Q: What does harmonic transition-state theory on optB88-vdW//rev-vdW-DF2 give for the reaction Ir(MeCp)(cod)* → Ir(cod)* + (MeCp)* on Ir(211) precovered with 5.5 H per nm² (1.82 nm² cell, cod: 1,5-cyclooctadiene) (remark: the same calculation in rev-vdW-DF2 missed its lab check on clean surfaces' barriers; any barrier to entering the layer is left out; may be too fast, as any rise to the separated fragments isn't counted)?
A: The log₁₀ of the reaction probability per gas-surface collision at 300 °C, without blocking by the layer is 0.0.

Q: What does r2SCAN meta-GGA give for the recoil ejection of HfCl2 from the surface of rearranged form of bare monoclinic HfO2(001), then modified (added HCl: 5.7 per nm²) (HfCl$_2$ incl. shared ligands, outward surface-normal kick, 5 Hf-O, 1 Cl-Hf surface bonds, Hf 2.20 Å below the top atom, 1.06 nm² cell, 0 K) (remark: not checked against measurements)?
A: The unrelaxed removal energy of neutral HfCl$_2$ (all atoms fixed) is 17.30 eV.